Simulation summary

| crystal | space group | system | theory | magnetization M [μB per atom] |
|---|---|---|---|---|
| VPt3 | P63/mmc | (0001) surface, 6.7 Å film | r²SCAN | 0.22 |
| Y₃MnAl₃SiGe | P6̄ | - | WC | 0.19 |
| MnPd3Ga2 | P4/mmm | (110) surface, 4.4 Å film | r²SCAN | 0.76 |
| MoVSe₂Te₂ | Pm | free-standing 2D crystal, layer count 3 | HSE | 0.17 |